Calculated properties

GaPd<sub>8</sub>Mg<sub>2</sub> (C2/m)
functional: DFT-r2SCAN
partial DOS of Pd 4d states at E<sub>F</sub> per eV and Pd atom: 0.25
partial DOS of Ga 4s states at E<sub>F</sub> per eV and Ga atom: 0.072
partial DOS of Ga 4p states at E<sub>F</sub> per eV and Ga atom: 0.34

Sn<sub>2</sub>Pd<sub>2</sub>Ca (P4/nmm)
functional: DFT-r2SCAN
partial DOS of Ca 3d states at E<sub>F</sub> per eV and Ca atom: 0.37
partial DOS of Pd 4d states at E<sub>F</sub> per eV and Pd atom: 0.24
partial DOS of Sn 5s states at E<sub>F</sub> per eV and Sn atom: 0.053
partial DOS of Sn 5p states at E<sub>F</sub> per eV and Sn atom: 0.52

Ga<sub>4</sub>Ag<sub>2</sub>Ca<sub>3</sub> (C2/m)
functional: DFT-r2SCAN
partial DOS of Ca 3d states at E<sub>F</sub> per eV and Ca atom: 0.33
partial DOS of Ag 4d states at E<sub>F</sub> per eV and Ag atom: 0.050
partial DOS of Ga 4s states at E<sub>F</sub> per eV and Ga atom: 0.023
partial DOS of Ga 4p states at E<sub>F</sub> per eV and Ga atom: 0.50

AlPd<sub>2</sub>Mg (Fm-3m)
functional: DFT-r2SCAN
partial DOS of Pd 4d states at E<sub>F</sub> per eV and Pd atom: 0.24
partial DOS of Al 3p states at E<sub>F</sub> per eV and Al atom: 0.56

Ag<sub>7</sub>Sc (Fm-3m)
functional: DFT-r2SCAN
partial DOS of Sc 3d states at E<sub>F</sub> per eV and Sc atom: 0.85
partial DOS of Ag 4d states at E<sub>F</sub> per eV and Ag atom: 0.039

In<sub>2</sub>CuBa<sub>6</sub>N (C2/m)
functional: DFT-r2SCAN
partial DOS of Ba 5d states at E<sub>F</sub> per eV and Ba atom: 0.43
partial DOS of Cu 3d states at E<sub>F</sub> per eV and Cu atom: 0.024
partial DOS of In 5s states at E<sub>F</sub> per eV and In atom: 0.018
partial DOS of In 5p states at E<sub>F</sub> per eV and In atom: 1.32
partial DOS of N 2p states at E<sub>F</sub> per eV and N atom: 0.071

Zn<sub>3</sub>Y<sub>3</sub>Ge<sub>2</sub> (Cmcm)
functional: DFT-r2SCAN
partial DOS of Y 4d states at E<sub>F</sub> per eV and Y atom: 0.89
partial DOS of Zn 3d states at E<sub>F</sub> per eV and Zn atom: 0.013
partial DOS of Ge 4s states at E<sub>F</sub> per eV and Ge atom: 0.006
partial DOS of Ge 4p states at E<sub>F</sub> per eV and Ge atom: 0.11

LaRuIr2Al4 (R-3m)
functional: DFT-r2SCAN
partial DOS of La 5d states at E<sub>F</sub> per eV and La atom: 0.93
partial DOS of La 4f states at E<sub>F</sub> per eV and La atom: 0.078
partial DOS of Ru 4d states at E<sub>F</sub> per eV and Ru atom: 0.40
partial DOS of Ir 5d states at E<sub>F</sub> per eV and Ir atom: 0.39
partial DOS of Al 3p states at E<sub>F</sub> per eV and Al atom: 0.20

AlIn<sub>4</sub>Sc<sub>5</sub> (P4/mmm)
functional: DFT-r2SCAN
partial DOS of Sc 3d states at E<sub>F</sub> per eV and Sc atom: 0.80
partial DOS of In 5s states at E<sub>F</sub> per eV and In atom: 0.018
partial DOS of In 5p states at E<sub>F</sub> per eV and In atom: 0.19
partial DOS of Al 3p states at E<sub>F</sub> per eV and Al atom: 0.16

AgPt<sub>2</sub>Ca<sub>8</sub> (Cm)
functional: DFT-r2SCAN
partial DOS of Ca 3d states at E<sub>F</sub> per eV and Ca atom: 0.57
partial DOS of Pt 5d states at E<sub>F</sub> per eV and Pt atom: 0.095
partial DOS of Ag 4d states at E<sub>F</sub> per eV and Ag atom: 0.027

RhCo<sub>3</sub>Cs<sub>2</sub>F<sub>12</sub> (C2/m)
functional: r2SCAN+U
partial DOS of Co 3d states at E<sub>F</sub> per eV and Co atom: 2.00
partial DOS of Rh 4d states at E<sub>F</sub> per eV and Rh atom: 0.66
partial DOS of F 2p states at E<sub>F</sub> per eV and F atom: 0.12

Pt<sub>8</sub>SrBaB<sub>2</sub> (P6/mmm)
functional: DFT-r2SCAN
partial DOS of Ba 5d states at E<sub>F</sub> per eV and Ba atom: 0.079
partial DOS of Sr 4d states at E<sub>F</sub> per eV and Sr atom: 0.12
partial DOS of Pt 5d states at E<sub>F</sub> per eV and Pt atom: 0.48
partial DOS of B 2p states at E<sub>F</sub> per eV and B atom: 0.19

AgCoY<sub>4</sub> (C2/c)
functional: DFT-r2SCAN
partial DOS of Y 4d states at E<sub>F</sub> per eV and Y atom: 0.79
partial DOS of Co 3d states at E<sub>F</sub> per eV and Co atom: 0.35
partial DOS of Ag 4d states at E<sub>F</sub> per eV and Ag atom: 0.047

Ag4InGa (Cmcm)
functional: DFT-r2SCAN
partial DOS of Ag 4d states at E<sub>F</sub> per eV and Ag atom: 0.038
partial DOS of In 5s states at E<sub>F</sub> per eV and In atom: 0.089
partial DOS of In 5p states at E<sub>F</sub> per eV and In atom: 0.37
partial DOS of Ga 4s states at E<sub>F</sub> per eV and Ga atom: 0.093
partial DOS of Ga 4p states at E<sub>F</sub> per eV and Ga atom: 0.26

Al<sub>4</sub>PdY<sub>5</sub> (P4/mmm)
functional: DFT-r2SCAN
partial DOS of Y 4d states at E<sub>F</sub> per eV and Y atom: 0.41
partial DOS of Pd 4d states at E<sub>F</sub> per eV and Pd atom: 0.14
partial DOS of Al 3p states at E<sub>F</sub> per eV and Al atom: 0.17

Zn<sub>3</sub>YSi (I4mm)
functional: DFT-r2SCAN
partial DOS of Y 4d states at E<sub>F</sub> per eV and Y atom: 0.47
partial DOS of Zn 3d states at E<sub>F</sub> per eV and Zn atom: 0.005
partial DOS of Si 3p states at E<sub>F</sub> per eV and Si atom: 0.068